{"compound": "BL PbSb2Te4", "method": "r2SCAN+rVV10", "remark": "this method failed a lab check: work of separation", "separation work [J m⁻²]": 0.319}
{"compound": "Ir(001)–MgGa2O4(001) interface", "method": "r2SCAN+rVV10", "remark": "this method failed a lab check: a work of adhesion's change between two substrates", "work of interfacial separation per unit area [J m⁻²]": 1.32, "adhesion work (no more than twice the surface energy of the metal) [J m⁻²]": 1.32, "Young contact angle θY [°]": 129}
{"compound": "AlF3(11-20) on top of monoclinic HfO2(10-1)", "method": "r2SCAN+rVV10", "interface separation energy [J m⁻²]": 1.74, "shortest distance across the interface [Å]": 1.78, "interface dipole potential step ΔV [eV]": 2.03}
{"compound": "MgF2(110) on top of CaS(100), coincidence cell 2", "method": "r2SCAN+rVV10", "interface separation energy [J m⁻²]": 0.503, "shortest distance across the interface [Å]": 2.34, "interface dipole potential step ΔV [eV]": 0.687}
{"compound": "Li2Te(110) on top of TlCl(110)", "method": "r2SCAN+rVV10", "interface separation energy [J m⁻²]": 0.485, "shortest distance across the interface [Å]": 2.35, "interface dipole potential step ΔV [eV]": 0.964}
{"compound": "InSe(0001) (P63/mmc) on top of hexagonal MoTe2(0001)", "method": "r2SCAN+rVV10", "interface separation energy [J m⁻²]": 0.243, "shortest distance across the interface [Å]": 3.71, "interface dipole potential step ΔV [eV]": 0.100}
{"compound": "monoclinic Al2O3(100) on top of BeTe(110)", "method": "r2SCAN+rVV10", "interface separation energy [J m⁻²]": 0.264, "shortest distance across the interface [Å]": 1.62, "interface dipole potential step ΔV [eV]": -1.23}
{"compound": "PbF2(111) on top of Sb2Te2Se(0001), coincidence cell 2", "method": "r2SCAN+rVV10", "interface separation energy [J m⁻²]": 0.261, "shortest distance across the interface [Å]": 3.22, "interface dipole potential step ΔV [eV]": 0.174}
{"compound": "P63/mmc Ti(10-10) on F-43m BAs(110), fit 3", "method": "r2SCAN+rVV10", "remark": "this method failed a lab check: work of separation", "interface separation energy [J m⁻²]": 3.47}
{"compound": "Mo(110)–TaN-terminated ε-TaN-type TaN(0001) interface", "method": "r2SCAN+rVV10", "work of interfacial separation per unit area [J m⁻²]": 3.88, "adhesion work (no more than twice the surface energy of the metal) [J m⁻²]": 3.88, "Young contact angle θY [°]": 81.3, "interface distance d_int [Å]": 1.91}
{"compound": "Pd(111) on top of WS2(0001)", "method": "r2SCAN+rVV10", "remark": "this method failed a lab check: work of separation", "interface separation energy [J m⁻²]": 1.24}
{"compound": "SrO(100) on top of tetragonal BaTiO3(100)", "method": "r2SCAN+rVV10", "interface separation energy [J m⁻²]": 1.16, "shortest distance across the interface [Å]": 1.88, "interface dipole potential step ΔV [eV]": -2.61}
{"compound": "P-3m1 MgI2(0001) on R3m InSe(0001)", "method": "r2SCAN+rVV10", "interface separation energy [J m⁻²]": 0.228, "shortest distance across the interface [Å]": 4.04, "interface dipole potential step ΔV [eV]": -0.181}
{"compound": "CaF2(110) on top of Bi2MoO6(120)", "method": "r2SCAN+rVV10", "interface separation energy [J m⁻²]": 0.704, "shortest distance across the interface [Å]": 2.05, "interface dipole potential step ΔV [eV]": -1.38}
{"compound": "Pb2ZrTiO6(110) [perovskite (100)] on top of Ca3WO6(001)", "method": "r2SCAN+rVV10", "interface separation energy [J m⁻²]": 2.91, "shortest distance across the interface [Å]": 1.83, "interface dipole potential step ΔV [eV]": 0.940}
{"compound": "MoP(10-10) on top of cubic ZnS(110)", "method": "r2SCAN+rVV10", "remark": "this method failed a lab check: work of separation", "interface separation energy [J m⁻²]": 0.555}
{"compound": "Au(110) on top of tetragonal GeO2(110), coincidence cell 2", "method": "r2SCAN+rVV10", "remark": "this method failed a lab check: work of separation", "interface separation energy [J m⁻²]": 1.06}
{"compound": "CaO(100) on top of Lu2SiO5(20-1)", "method": "r2SCAN+rVV10", "interface separation energy [J m⁻²]": 0.884, "shortest distance across the interface [Å]": 2.18, "interface dipole potential step ΔV [eV]": -1.56}
{"compound": "HfPdSn(110) on top of AlAs(110)", "method": "r2SCAN+rVV10", "interface separation energy [J m⁻²]": 1.76, "shortest distance across the interface [Å]": 2.46, "interface dipole potential step ΔV [eV]": -0.186}
{"compound": "Hf3Ge2(111) on top of AlN(10-10)", "method": "r2SCAN+rVV10", "remark": "this method failed a lab check: work of separation", "interface separation energy [J m⁻²]": 2.77}
{"compound": "V(110)–ThO2(111) interface", "method": "r2SCAN+rVV10", "remark": "this method failed a lab check: a work of adhesion's change between two substrates", "work of interfacial separation per unit area [J m⁻²]": 1.83, "adhesion work (no more than twice the surface energy of the metal) [J m⁻²]": 1.83, "Young contact angle θY [°]": 112}
{"compound": "AgLaOS(001) on top of orthorhombic perovskite BaTiO3(100)", "method": "r2SCAN+rVV10", "interface separation energy [J m⁻²]": 1.30, "shortest distance across the interface [Å]": 2.20, "interface dipole potential step ΔV [eV]": 2.19}
{"compound": "Au(111)–LaAlO3(10−10) interface", "method": "r2SCAN+rVV10", "remark": "this method failed a lab check: a work of adhesion's change between two substrates", "work of interfacial separation per unit area [J m⁻²]": 0.790, "adhesion work (no more than twice the surface energy of the metal) [J m⁻²]": 0.785, "Young contact angle θY [°]": 111}
{"compound": "tetragonal MoO2(100) on top of SrTiO3(100)", "method": "r2SCAN+rVV10", "remark": "this method failed a lab check: work of separation", "interface separation energy [J m⁻²]": 1.07}